DFT results

CsLiRuF6 (P312) by r²SCAN -> ⟨μ_spin(Ru)⟩ including induced moments 2 Bohr magnetons
trigonal Sc2Au3In (P-3m1) by r²SCAN -> plasma frequency 3.52 eV, root-mean-square Fermi velocity 4.13 ×10⁵ m/s, ρ0 × λ 17.6 ×10⁻¹⁶ Ω m², lowest Drude plasma frequency 3.04 eV, ωp,max 3.73 eV, ρ × λ (best axis) 15.9 ×10⁻¹⁶ Ω m²
monoclinic Ba5Sb8S17 (C2/c) by r2SCAN+SOC -> valence-band spin-splitting energy 0.00 meV, valence-band spin-splitting coefficient α 0.00 eV Å, spin splitting ΔCB 0.00 meV, conduction-band spin-splitting coefficient α 0.00 eV Å
NbPt7 (C2/m) by r²SCAN -> Im ε_inter at ħω = 0.5 eV 127, Im ε_inter at ħω = 0.75 eV 95, Im ε_inter at ħω = 1 eV 70, Im ε_inter at ħω = 1.25 eV 59, Im ε_inter at ħω = 1.5 eV 51, Im ε_inter at ħω = 2 eV 37